Relaxed structures from a DFT study of monolayer PtS2 on a polar monolayer of α-In2Se3-type Ga2Te3; 2×2 on √3×√3 cells, rotated by 30°, the polar layer strained to fit

They can include metastable forms, forms that only their symmetry keeps from distorting, and reference structures, such as a clean host or a free molecule. Many lattices were held, and may come from another functional.

A free-standing sheet (2 Ga and 3 Te atoms), relaxed in r2SCAN+rVV10:
5
Lattice="3.5273 -2.0365 0 3.5273 2.0365 0 0 0 21" pbc="T T F"
Te 0 0 7.047
Ga 2.352 0 8.299
Te 2.352 0 10.844
Ga 4.703 0 12.565
Te 0 0 13.952

A free-standing sheet (2 Ga and 3 Te atoms), relaxed in rev-vdW-DF2:
5
Lattice="3.5465 -2.0476 0 3.5465 2.0476 0 0 0 21" pbc="T T F"
Te 0 0 7.01
Ga 2.364 0 8.285
Te 2.364 0 10.859
Ga 4.729 0 12.583
Te 0 0 13.989

A free-standing sheet (6 Ga, 4 Pt, 8 S and 9 Te atoms), loosely relaxed in rev-vdW-DF2:
27
Lattice="6.1428 -3.5465 0 6.1428 3.5465 0 0 0 27" pbc="T T F"
Te 8.187 -2.363 7.06
Te 6.146 1.184 7.06
Te 10.238 1.179 7.06
Ga 0 0 8.338
Ga 4.095 0 8.329
Ga 8.19 0 8.337
Te 0 0 10.919
Te 4.095 0 10.899
Te 8.19 0 10.916
Ga 6.143 -1.183 12.637
Ga 10.239 -1.181 12.637
Ga 8.189 2.364 12.637
Te 4.094 -2.355 14.05
Te 2.057 1.178 14.05
Te 6.135 1.176 14.05
S 7.158 -1.766 17.413
S 4.095 0 17.402
S 10.236 -0.011 17.413
S 7.177 1.777 17.413
Pt 3.076 -1.775 18.66
Pt 0 0 18.66
Pt 6.142 0.005 18.66
Pt 3.068 1.77 18.66
S 5.125 -1.77 19.911
S 2.047 -0.007 19.911
S 8.19 0 19.912
S 5.113 1.777 19.911

A free-standing sheet (6 Ga, 4 Pt, 8 S and 9 Te atoms), loosely relaxed in rev-vdW-DF2:
27
Lattice="6.1428 -3.5465 0 6.1428 3.5465 0 0 0 27" pbc="T T F"
Te 2.05 -1.181 7.061
Te 6.141 -1.181 7.061
Te 4.095 2.362 7.061
Ga 8.188 -2.362 8.336
Ga 6.146 1.184 8.336
Ga 10.238 1.179 8.336
Te 8.187 -2.362 10.913
Te 6.147 1.184 10.913
Te 10.238 1.178 10.913
Ga 0 0 12.647
Ga 4.095 0 12.622
Ga 8.19 0 12.647
Te 2.063 -1.173 14.051
Te 6.127 -1.174 14.051
Te 4.096 2.346 14.051
S 7.177 -1.777 17.412
S 4.095 0 17.401
S 10.236 0.011 17.412
S 7.158 1.766 17.412
Pt 3.068 -1.77 18.658
Pt 0 0 18.658
Pt 6.142 -0.005 18.658
Pt 3.076 1.775 18.658
S 5.113 -1.777 19.91
S 2.047 0.007 19.91
S 8.19 0 19.91
S 5.125 1.77 19.91

A free-standing sheet (6 Ga, 4 Pt, 8 S and 9 Te atoms), relaxed in r2SCAN+rVV10:
27
Lattice="6.1094 -3.5273 0 6.1094 3.5273 0 0 0 27" pbc="T T F"
Te 0 0 7.022
Te 8.146 0 7.02
Te 4.073 0 7.055
Ga 6.123 -1.183 8.283
Ga 10.182 -1.161 8.283
Ga 8.133 2.344 8.283
Te 2.038 -1.176 10.83
Te 6.109 -1.175 10.83
Te 4.073 2.351 10.83
Ga 8.124 -2.339 12.55
Ga 6.131 1.188 12.55
Ga 10.182 1.151 12.55
Te 4.073 0 13.898
Te 0 0 13.96
Te 8.146 0 13.962
S 7.127 -1.765 17.434
S 10.185 0 17.434
S 7.127 1.766 17.434
S 4.073 0 17.453
Pt 9.163 -1.762 18.686
Pt 0 0 18.684
Pt 6.111 0 18.686
Pt 9.163 1.762 18.686
S 5.091 -1.764 19.934
S 2.037 0 19.934
S 8.146 0 19.935
S 5.091 1.764 19.934

A free-standing sheet (6 Ga, 4 Pt, 8 S and 9 Te atoms), loosely relaxed in rev-vdW-DF2:
27
Lattice="6.1428 -3.5465 0 6.1428 3.5465 0 0 0 27" pbc="T T F"
Te 2.049 -1.182 7.019
Te 6.142 -1.181 7.019
Te 4.095 2.363 7.019
Ga 0 0 8.427
Ga 4.095 0 8.431
Ga 8.19 0 8.428
Te 8.187 -2.363 10.157
Te 6.145 1.184 10.157
Te 10.238 1.179 10.157
Ga 8.187 -2.363 12.736
Ga 6.145 1.184 12.736
Ga 10.239 1.179 12.736
Te 2.055 -1.178 14.012
Te 6.136 -1.178 14.012
Te 4.095 2.356 14.012
S 4.095 0 17.447
S 7.178 -1.777 17.46
S 10.236 0.012 17.46
S 7.158 1.766 17.46
Pt 3.068 -1.769 18.707
Pt 0 0 18.707
Pt 6.141 -0.005 18.707
Pt 3.076 1.774 18.707
S 5.113 -1.777 19.959
S 2.047 0.007 19.959
S 8.19 0 19.957
S 5.125 1.77 19.959

A free-standing sheet (6 Ga, 4 Pt, 8 S and 9 Te atoms), loosely relaxed in rev-vdW-DF2:
27
Lattice="6.1428 -3.5465 0 6.1428 3.5465 0 0 0 27" pbc="T T F"
Te 0 0 6.999
Te 4.095 0 7.016
Te 8.19 0 6.999
Ga 8.185 -2.361 8.414
Ga 6.148 1.185 8.414
Ga 10.238 1.176 8.414
Te 6.148 -1.185 10.142
Te 10.238 -1.176 10.142
Te 8.185 2.361 10.142
Ga 6.16 -1.192 12.72
Ga 10.238 -1.162 12.72
Ga 8.173 2.354 12.72
Te 4.095 0 13.947
Te 0 0 14.02
Te 8.19 0 14.022
S 7.165 -1.775 17.447
S 10.24 0 17.447
S 7.166 1.775 17.447
S 4.095 0 17.468
Pt 9.213 -1.772 18.703
Pt 0 0 18.7
Pt 6.145 0.001 18.703
Pt 9.214 1.771 18.703
S 5.119 -1.772 19.953
S 2.048 -0.001 19.953
S 8.19 0 19.955
S 5.118 1.773 19.953

A free-standing sheet (6 Ga, 4 Pt, 8 S and 9 Te atoms), relaxed in r2SCAN+rVV10:
27
Lattice="6.1094 -3.5273 0 6.1094 3.5273 0 0 0 27" pbc="T T F"
Te 8.143 -2.35 7.017
Te 6.112 1.177 7.017
Te 10.182 1.173 7.017
Ga 2.037 -1.175 8.405
Ga 6.109 -1.176 8.405
Ga 4.073 2.351 8.405
Te 0 0 10.133
Te 4.073 0 10.109
Te 8.146 0 10.133
Ga 0 0 12.683
Ga 4.073 0 12.652
Ga 8.146 0 12.683
Te 4.073 -2.334 13.923
Te 2.052 1.167 13.923
Te 6.094 1.167 13.923
S 7.12 -1.757 17.483
S 4.073 0 17.474
S 10.181 -0.01 17.483
S 7.137 1.767 17.483
Pt 3.057 -1.764 18.728
Pt 0 0 18.728
Pt 6.109 0.003 18.728
Pt 3.053 1.762 18.728
S 5.095 -1.762 19.977
S 2.036 -0.004 19.977
S 8.146 0 19.976
S 5.088 1.766 19.977

A free-standing sheet (6 Ga, 4 Pt, 8 S and 9 Te atoms), relaxed in rev-vdW-DF2:
27
Lattice="6.1428 -3.5465 0 6.1428 3.5465 0 0 0 27" pbc="T T F"
Te 0 0 7.041
Te 8.19 0 7.039
Te 4.095 0 7.086
Ga 6.16 -1.191 8.33
Ga 10.237 -1.163 8.33
Ga 8.174 2.354 8.33
Te 2.054 -1.179 10.907
Te 6.137 -1.178 10.907
Te 4.094 2.357 10.907
Ga 8.158 -2.345 12.633
Ga 10.237 1.144 12.633
Ga 6.176 1.2 12.633
Te 4.095 0 13.986
Te 0 0 14.073
Te 8.19 0 14.08
S 7.165 -1.776 17.387
S 4.095 0 17.409
S 10.242 0 17.387
S 7.165 1.777 17.387
Pt 9.213 -1.771 18.642
Pt 0 0 18.641
Pt 6.145 0 18.642
Pt 9.213 1.771 18.642
S 5.119 -1.772 19.893
S 2.049 0 19.893
S 8.19 0 19.893
S 5.118 1.772 19.893

A free-standing sheet (6 Ga, 4 Pt, 8 S and 9 Te atoms), relaxed in rev-vdW-DF2:
27
Lattice="6.1428 -3.5465 0 6.1428 3.5465 0 0 0 27" pbc="T T F"
Te 8.188 -2.363 7.024
Te 6.145 1.183 7.024
Te 10.238 1.179 7.024
Ga 2.047 -1.182 8.434
Ga 6.143 -1.183 8.434
Ga 4.096 2.365 8.434
Te 4.095 0 10.142
Te 0 0 10.171
Te 8.19 0 10.172
Ga 4.095 0 12.715
Ga 0 0 12.752
Ga 8.19 0 12.753
Te 4.096 -2.343 14.016
Te 2.066 1.171 14.016
Te 6.124 1.172 14.016
S 4.095 0 17.444
S 7.157 -1.766 17.454
S 10.236 -0.012 17.454
S 7.178 1.778 17.454
Pt 3.076 -1.774 18.701
Pt 0 0 18.7
Pt 6.142 0.004 18.701
Pt 3.068 1.77 18.701
S 5.125 -1.772 19.953
S 2.046 -0.006 19.953
S 8.19 0 19.952
S 5.114 1.778 19.953

A free-standing sheet (2 Ga and 3 Te atoms), relaxed in optB86b-vdW:
5
Lattice="3.5439 -2.0461 0 3.5439 2.0461 0 0 0 21" pbc="T T F"
Te 0 0 7.015
Ga 2.363 0 8.289
Te 2.363 0 10.86
Ga 4.725 0 12.579
Te 0 0 13.984

A free-standing sheet (6 Ga, 4 Pt, 8 S and 9 Te atoms), relaxed in optB86b-vdW:
27
Lattice="6.1382 -3.5439 0 6.1382 3.5439 0 0 0 27" pbc="T T F"
Te 0 0 7.044
Te 8.184 0 7.042
Te 4.092 0 7.088
Ga 6.155 -1.19 8.332
Ga 10.229 -1.162 8.332
Ga 8.168 2.352 8.332
Te 2.052 -1.178 10.905
Te 6.133 -1.177 10.905
Te 4.091 2.356 10.905
Ga 8.153 -2.344 12.627
Ga 10.229 1.145 12.627
Ga 6.17 1.199 12.627
Te 4.092 0 13.979
Te 0 0 14.064
Te 8.184 0 14.071
S 7.159 -1.775 17.383
S 4.092 0 17.406
S 10.234 0 17.383
S 7.16 1.775 17.383
Pt 9.206 -1.77 18.639
Pt 0 0 18.638
Pt 6.14 0 18.639
Pt 9.206 1.77 18.639
S 5.115 -1.771 19.891
S 2.047 0 19.891
S 8.184 0 19.892
S 5.115 1.771 19.891

A free-standing sheet (6 Ga, 4 Pt, 8 S and 9 Te atoms), relaxed in optB86b-vdW:
27
Lattice="6.1382 -3.5439 0 6.1382 3.5439 0 0 0 27" pbc="T T F"
Te 8.182 -2.361 7.029
Te 6.141 1.183 7.029
Te 10.23 1.178 7.029
Ga 2.046 -1.181 8.436
Ga 6.138 -1.182 8.436
Ga 4.092 2.363 8.436
Te 4.092 0 10.139
Te 0 0 10.168
Te 8.184 0 10.169
Ga 0 0 12.746
Ga 4.092 0 12.709
Ga 8.184 0 12.747
Te 4.093 -2.341 14.008
Te 2.064 1.17 14.008
Te 6.119 1.171 14.008
S 7.152 -1.765 17.449
S 4.092 0 17.439
S 10.229 -0.012 17.449
S 7.172 1.777 17.449
Pt 3.073 -1.773 18.697
Pt 0 0 18.696
Pt 6.137 0.004 18.697
Pt 3.066 1.769 18.697
S 5.121 -1.77 19.949
S 2.045 -0.006 19.949
S 8.184 0 19.949
S 5.11 1.776 19.949
